First-principles data

r2SCAN+D3(BJ) predicts that V(F)^0 in RaSnF6 [R-3] (supercell of 24 atoms) has a net spin moment of the cell of 1 μB and a largest spin moment on one atom of 0.154 μB. HLE17 gives vanadium replacing indium in chalcopyrite silver indium sulfide (1 out of 10) a net spin moment of the cell of 1.997 μB and a largest spin moment on one atom of 2.049 μB.